Compound, Case, Functional, Remark, ⁶⁷Zn quadrupole coupling constant (C_Q) [MHz], Asymmetry parameter η of the electric field gradient tensor
InGaZnO₄ in the amorphous state, "Zn atom (bonded to 4 O; 2.86 Å from the defect) at an O vacancy holding one H (charge +1; as H on metal; the missing O was bonded to 1 In, 1 Ga and 2 Zn; nearest metals Zn at 2.1 Å, Ga at 2.1 Å, In at 2.1 Å, Zn at 2.3 Å and Zn at 3.3 Å)", r²SCAN, such values missed their lab check; a learned potential made the glass, 21.8, 0.48